Al2O3 (amorphous, OH-terminated, rearranged) with Br substituted for OH at an areal density of 5.4 nm⁻², reaction OH(surface) + 1/2 Br2(g) → Br(surface) + 1/2 O2(g) + 1/2 H2(g), 1.11 nm² cell / RPBE//r2SCAN+rVV10 (remark: not checked against measurements; a rebuilt layer, which a real surface needn't reach; one patch of a glass that a learned potential made) / mean differential reaction energy over the range from zero to this coverage: 1.91 eV
beta-Ga2O3 (C2/m), Li on Ga's site next to N on O's site, charge 0, at a 6-fold site of Ga and a 3-fold site of O, C1 symmetry, local vibrational mode: the only one, mainly a stretch of O-N / r²SCAN / fraction of the mode's kinetic energy localized on the defect's N atom: 0.56 / mode kinetic energy fraction on O at 1.37 Å from the defect's N: 0.43
Al–acac cleavage in Al(CH3CH(CH2)CH3)2(acac)* yielding Al(CH3CH(CH2)CH3)2* + acac* on the Al/Rh-terminated RhAl(110) slab, acac: acetylacetonate / optB88-vdW//rev-vdW-DF2 (remark: this method puts whole depositions too far uphill) / reaction energy relative to isolated adsorbed species, without coadsorbate interactions: 0.44 eV
intact Al–O bond near the amorphous Al2O3/amorphous InGa3Zn2O8 interface, 1.9 Å into the amorphous Al2O3 from interface 1, total charge 0, reaction: Al-O + H2 → Al-H + H-O / HISS (remark: one path at one site in one model; not checked against measurements) / initial-state energy on the reaction path, measured from the bare neutral site and isolated H2: 1.69 eV / apparent activation energy relative to the separated neutral site and gas-phase H2: 2.59 eV / EFS relative to neutral site + H2(g): 2.46 eV
gaseous In(OiPr), name: isopropoxoindium / binary-encounter-Bethe (BEB) theory on Hartree-Fock orbitals with an ωB97M-V threshold (remark: not checked against measurements) / k_ion (Maxwellian electrons, kBT = 2 eV): 4.8e-16 m³/s / k_ion (Maxwellian electrons, kBT = 3 eV): 3.3e-15 m³/s / k_ion (Maxwellian electrons, kBT = 5 eV): 1.9e-14 m³/s / k_ion (Maxwellian electrons, kBT = 10 eV): 9.4e-14 m³/s
rutile-structured TiO2 with 2 aluminum substituted for titanium and 1 missing oxygen atom per 8 formula units, lowest arrangement found, (101) film at -1% biaxial strain, space group P1 / HSE06 on r2SCAN+rVV10 geometries (remark: not checked against measurements) / calculated band gap: 3.8 eV
perovskite SrHfO3 with 1 Sc for Hf and 1 F for O in 8 formula units, lowest arrangement found, stress-free, space group P1, pseudocubic axes a ≤ b ≤ c / PBEsol on r2SCAN+rVV10 geometries (remark: not checked against measurements) / average BEC of F along a: -1.28 e / mean Born effective charge Z*bb of F: -2.34 e / average Born effective charge of F along the c axis: -1.20 e
InGaZnO4 (amorphous, low density, 4.75 g/cm³), Ga atom (bonded to 4 O at 1.81 to 1.88 Å), defect-free, quenched sample 2 / LAK on r2SCAN geometries (remark: such values missed their lab check; a learned potential made the glass) / ⁷¹Ga NMR quadrupolar coupling parameter C_Q: -17.8 MHz
gaseous Zr(tBu)Cl3, name: (tert-butyl)trichlorozirconium / ωB97M-V//ωB97X-D3(BJ) / zirconium 4d content of the orbital containing the added electron in the relaxed negative ion: 76 % / chlorine 3p content of the orbital containing the added electron in the relaxed negative ion: 9 % / zirconium 5s content of the orbital containing the added electron in the relaxed negative ion: 6 % / proportion of the additional electron's orbital in the relaxed negative ion not described by the free atoms' occupied shells: 6 % / RMS radius of the excess-electron orbital in the relaxed anion: 1.6 Å
gaseous SOF3⁺, cation of: trifluorooxosulfur / ωB97M-V//ωB97X-D3(BJ) / GS spin multiplicity: 1
NH2 adsorbed on the Ru(0001) surface with 1.3 preadsorbed Cp ligands per nm², 1.59 nm² cell / r2SCAN+rVV10//rev-vdW-DF2 (remark: the same calculation in rev-vdW-DF2 missed its lab check on clean surfaces; the clean surface's cell may differ in width) / ΔE_ads relative to the clean surface (positive = weaker adsorption): 0.05 eV
the third transition state in the aqueous cleavage of the Si-O bond of Si(OSiH3)(CH3)2-OSiH3 (a cluster model of a low-k organosilicate) by water, 3 further explicit waters, in pure water, associative path; at this point: Si-O breaks and 2 H transfers / ωB97M-V/SMD//B3LYP-D4 / Si-O Wiberg bond order (bond to the leaving group): 0.43 / central Si atomic charge (IAO): 1.66 e / IAO partial charge of the leaving oxygen atom: -1.00 e
gas-phase dissociative ionization e⁻ + SiF2(NEtMe) → SiF2⁺ + NEtMe + 2 e⁻ / ωB97M-V//ωB97X-D3(BJ) (remark: not checked against measurements) / thermodynamic energy threshold E_thr at 0 K: 12.61 eV
CHNH2_ad → CHNH_ad + H_ad on the (010) facet of ScSi terminated by both Sc and Si (axis lengths c < a < b) / rev-vdW-DF2 (remark: not checked against measurements) / reaction energy relative to isolated adsorbed species, without coadsorbate interactions: -0.76 eV
H-covered Ge(111), reaction SiH2Cl2(g) + H* → SiHCl2* + H2(g) (exchange with a surface group; the two bonds swap partners) at a surface Ge atom, 1.25 nm² cell / rev-vdW-DF2//r2SCAN+rVV10 (remark: not checked against measurements) / precursor-state adsorption energy before reaction (negative = bound): -0.20 eV / overall reaction energy, from separated reactants to separated products: -0.43 eV / reaction energy ΔE, separated reactants → adsorbed products (before desorption): -0.47 eV / desorption energy of the gaseous product: 0.04 eV
wurtzite ZnO (P63mc), interstitial Mn, in the lowest form on its migration path / HSE06 (remark: a rival form or path lies close; not checked against measurements) / relaxation volume for q = +2, EF at the VBM: 17.8 Å^3 / relaxation volume at charge +2, Fermi level at the bottom of the conduction band: 23.0 Å^3
clean Mo(110), ordered monolayer of the phosphonic acid C12H27O3P (R-PO(OH)2 → RPO3H* + ½ H2, R = dodecyl), 4.77 molecules per nm², 1 per cell / optB88-vdW on rev-vdW-DF2 geometries (remark: not checked against measurements; noisy by about 0.05 eV) / bare-surface work function Φ0: 4.85 eV
copper (Fm-3m), free-standing (111) slab, 1.86 nm thick,, 9 atomic layers / r²SCAN (remark: this method missed its lab check on elements' work functions) / WF: 4.85 eV
amorphous HfO2 on amorphous Al2O3, O atom (bonded to 2 Al at 1.87 to 1.89 Å and 2 Hf at 2.19 Å; 0.3 Å into the amorphous HfO2 from the interface) in a stack / r2SCAN ΔSCF on HSE06 geometries (remark: atoms' shifts narrowly missed their lab check; one small model of the interface) / O 1s core-level shift with respect to the mean binding energy in the a-HfO2 interior: 0.62 eV
a-Y2O3, one H2O molecule, at one cell's lowest site, centred 2.17 Å from the nearest atom of the undisturbed glass, closest contact H to O 1.32 Å / r2SCAN on r2SCAN+rVV10 geometries (remark: not checked against measurements; a learned potential made the glass; for the intact gas, which may also react with the glass) / incorporation energy E_inc (free-gas reference, negative means bound): 0.58 eV
TiCl adsorbed on Si-terminated C54-TiSi2(111) / rev-vdW-DF2 / net QTAIM charge on the adsorbate: 0.70 e / change in work function due to adsorption of one adsorbate per 1.36 nm²: 0.37 eV / upper end of the adsorbate's harmonic vibrational spectrum: 429 cm^-1
iridium (Fm-3m), C interstitial, under 1 bar each of CH4 and H2, if no compound forms / r2SCAN+rVV10 on rescaled r2SCAN geometries (remark: the same calculation in r2SCAN missed its lab check on heats of solution) / common logarithm of the equilibrium C-to-host atom ratio in solid solution at 100 °C: -44.0 / common logarithm of the equilibrium C-to-host atom ratio in solid solution at 400 °C: -22.1 / common logarithm of the equilibrium C-to-host atom ratio in solid solution at 800 °C: -11.7
NiCl2(10-14) slab, reaction Ni(CH3CN)* + CH3CN(g) → Ni(CH3CN)2* at a top Ni atom (originally bonded to 5 Cl), 1.44 nm² cell / r2SCAN+rVV10 (remark: not checked against measurements) / ΔE of ligand uptake: 0.11 eV
NH3 adsorbed on Si(111), with one OH on each top Si atom, coverage 0.87 per nm², intact / RPBE-D3//r2SCAN+rVV10 (remark: not checked against measurements; an idealized termination) / Ead (negative values indicate attraction to the surface): -0.69 eV
hydroxylated monoclinic HfO2(-111), with 2.3 terminal OH and 2.3 bridging OH per nm², surface Hf atom (bonded to 6 O, and to O of the adsorbate; 1.8 Å below the adsorbate-free surface's top heavy atom) beside intact adsorbed EtOH, coverage 0.76 per nm² / PBEsol ΔSCF on r2SCAN+rVV10 geometries (remark: its lab check passed, but had no case like this; its calibration, in a metal, may not carry over; less sure for a transition metal in a compound) / Hf 4f7/2 core-level binding energy (CLBE, from the surface's pre-adsorption vacuum level, aligned to one measured peak): 21.12 eV
gaseous Al(OH)2, name: dihydroxoaluminium / PBE0-D3(BJ)//ωB97X-D3(BJ) (remark: not checked against measurements) / first vertical ionization energy: 8.30 eV / electron affinity (vertical): 1.06 eV / electron affinity (adiabatic): 1.32 eV / vertical detachment energy of the anion: 1.68 eV
addition reaction RuO4 + H2 → RuH(O)3(OH) in the gas phase / ωB97X-D3(BJ) (remark: a species has a lower, rearranged form) / ΔS_rxn at 298 K and 1 bar: -98.0 J/(mol K) / ΣZPE(products) − ΣZPE(reactants): 23.7 kJ mol⁻¹
gaseous Pd(OH)2, name: dihydroxopalladium / binary-encounter-Bethe (BEB) theory on Hartree-Fock orbitals with an ωB97M-V threshold (remark: not checked against measurements; its ionization threshold is unsure; Hartree-Fock's electronic state may differ from DFT's) / peak total electron-impact ionisation cross-section: 8.15 Å² / electron impact energy at maximum σ_ion: 95 eV
H interstitial near the amorphous ZrO2/amorphous SiO2 interface, 0.8 Å into the amorphous SiO2 from interface 1, bonded to 1 O at charge +1, bonded to 1 Zr at charge -1 / HSE06 (remark: one site in one model; the H stays a proton, with its electrons on the stack's own atoms) / total spin magnetisation in charge state 0: 1 Bohr magnetons / H–O bond length, the shortest bond of the H atom, in charge state 0: 0.972 Å / IAO charge of the H atom, charge state 0: 0.39 e / Hirshfeld spin moment of the Zr atom carrying the most spin, charge state 0: 0.41 Bohr magnetons
amorphous SiO2 with 4.1 OH per 100 Å² of surface, reaction [C2H2N3]* + HfCl4 → Cl* + [C2H2N3]HfCl3 at a full inhibitor layer of 1,2,4-triazole (bound by triazole + OH* → C2H2N3* + H2O; 3.4 per nm²), 1.45 nm² cell, gas at 10 Pa / transition-state theory on HSE06-D3(BJ)//r2SCAN+rVV10 (remark: not checked against measurements; an unconfirmed saddle; one patch of a glass that a learned potential made; the slab has a lower form; with estimated vibrations) / log10 of the net rate per site in s⁻¹ at 150 °C, ignoring competing reactions: -8.8 / log10 of the net rate per site in s⁻¹ at 250 °C, ignoring competing reactions: -4.6 / log10 of the net rate per site in s⁻¹ at 350 °C, ignoring competing reactions: -3.1
atomic Br adlayer on Si-terminated TiSi(210) (b < c < a), 0.97 nm² cell / rev-vdW-DF2 (remark: not checked against measurements) / average formation energy per adsorbate at a coverage of 9.2 nm⁻², relative to gas-phase Br2: -1.51 eV / average formation energy per adsorbate at a coverage of 10.3 nm⁻², relative to gas-phase Br2: -1.30 eV
Al(C2H5)I2 adsorbed on Al-terminated γ-TiAl(110) / r2SCAN+rVV10//rev-vdW-DF2 (remark: the same calculation in rev-vdW-DF2 missed its lab check; some starts fell apart, so it may be short-lived; the slab's lower magnetic state isn't used) / adsorption energy, with more negative values meaning stronger binding: -2.09 eV / formation energy ΔEf with respect to solid aluminum and gaseous CH4, HI and H2: -2.55 eV